First-principles data

trigonal Se (P3121) (-1% biaxial strain in the (10-10) plane) was studied in r²SCAN+D3(BJ), where its strain energy equals 0.803 meV atom⁻¹ and its direction-averaged in-plane stress σip (positive for tension) equals -0.468 GPa.
Zn2Ge2P2SbAs (#1) (+2.4% equibiaxial strain in (001)) was studied in PBEsol, where its strain energy equals 8.129 meV atom⁻¹ and its direction-averaged in-plane stress σip (positive for tension) equals 2.365 GPa.
wurtzite ZnS (#186) (+6.75% shear, axes [0001] and [11-20]) was studied in PET-OMat-S (machine-learned potential), where its strain energy equals 8.467 meV atom⁻¹ and its shear component of the stress tensor equals 1.929 GPa.
Within EAM (force field), Pt3CuAl2 (#156) (+1.2% equibiaxial strain in (0001)) (remark: doubtful: it relaxed to a cell whose proportions differ from the given one's by over 8%) is found to have a strain energy of 3.844 meV atom⁻¹ and a direction-averaged in-plane stress σip (positive for tension) of 3.470 GPa.